In2GaAs2Sb (space group I-4m2), Cd substituting for In, 1 in 10
functional: MS-PBEl
calculated HOMO-LUMO gap: 0.000 eV

SrPtAuAl5 (space group No. 44), (100) slab, 4.1 Å thick
functional: vdW-DF2
remark: doubtful
density of states N(E) averaged over approximately EF ± 0.2 eV: 0.658 states/eV per atom

La3Co3Ni3As5P (space group No. 1), pair arrangement: intermediate
functional: HSE
remark: doubtful: it includes the strain energy of another functional's geometry
E_int of the pair (< 0 for attraction): 0.229 eV

BaAg2 (space group No. 191), (11-20) slab, 9.6 Å thick
functional: r²SCAN
calculated Eg: 0.0 eV

Pb4S3Se (space group Pmmn)
functional: GGA-PBEsol
remark: doubtful: the gap is so narrow that the bands may be crossed or inverted
calculated minimum direct band gap: 0.108 eV

C40 NbSi2 (space group P6422), (11-20) surface, 6.4 Å film
functional: GGA-PBEsol
remark: doubtful
density of states N(E) averaged over approximately EF ± 0.2 eV: 0.457 states/eV per atom

AgAl6 (space group No. 139), (101) slab, 8.6 Å thick
functional: r²SCAN+D4
specific surface energy: 1.2 J m-2

La2Ru3CoGa4 (space group No. 115), neutral V_Ru defect (site 1 of 3), 30-atom host supercell
functional: GGA-PBEsol
density of states N(E) averaged over approximately EF ± 0.4 eV: 0.760 states/eV per atom

Ta4SnC2As (space group P-6m2), neutral Sn-on-As antisite, 32-atom cell, from the pure elements
functional: GGA-PBEsol
formation energy: 1.8 eV

InGa2Al2B3P8 (space group P2)
functional: GGA-PBEsol
formation enthalpy: -0.2 eV/atom

SrRh2Sn2 (space group Cmme), Bi substituting for Sn (5-fold site), 1 in 12
functional: r²SCAN+SOC
remark: doubtful: it includes the strain energy of another functional's geometry
substitution energy E_sub: 0.7 eV

FeCo5 (space group No. 65), (010) slab, 21.0 Å thick
functional: GGA-PBEsol
electron work function: 4.7 eV

KGaSe2 (space group No. 15), (001) slab, 21.4 Å thick
functional: GGA-PBEsol
electron affinity (EA): 2.9 eV

Zr4NiGa (space group No. 97)
functional: OFR2
remark: doubtful: it includes the strain energy of another functional's geometry
formation enthalpy: -0.4 eV/atom

SrAu8Ag3 (space group No. 8)
functional: GGA-PBEsol
formation enthalpy: -0.2 eV/atom

Sr2RhCuO6, slab cut parallel to the (100) plane, thickness ≈ 10 Å, C substituted for the outermost O
functional: r²SCAN
remark: doubtful
magnetic moment per atom: 0.2 μB per atom

Pd2NiAu (space group No. 166), (11-20) slab, 8.3 Å thick
functional: r²SCAN
electron work function: 4.7 eV

TaPt2 (space group No. 139), (110) slab, 9.5 Å thick
functional: HSE03+SOC
remark: doubtful: it includes the strain energy of another functional's geometry
specific surface energy: 2.0 J m-2

LuAuSi (space group No. 187)
functional: r²SCAN+SOC
remark: doubtful
density of states N(E) averaged over approximately EF ± 0.4 eV: 0.251 states/eV per atom

Mg4SeO3 (space group Pm-3m)
functional: vdW-DF2
average electron effective mass: 0.26 m0

Ti5Mo3Al4N4 (space group No. 156), Ga_Al defect (site 3 of 4), 25% Ga-doped
functional: MS2
density of states N(E) averaged over approximately EF ± 0.4 eV: 0.533 states/eV per atom

Mg2Cd3Hg3Se2Te6 (space group P1)
functional: r²SCAN
reciprocal of the direction-averaged inverse hole effective mass: 0.202 m0
alloy formation enthalpy from the Cm parent compounds MgCd3SeTe3 and MgHg3SeTe3: 2.033 meV per atom

Ta3NbZn4 (space group No. 107)
functional: HSE
atomic volume: 17 Å³/atom

Y2Ir2O7 (space group Fd-3m), F substituting for O (next to 2 Ir), 1 in 28
functional: SevenNet-0 (machine-learned potential)
substitution energy E_sub: -0.6 eV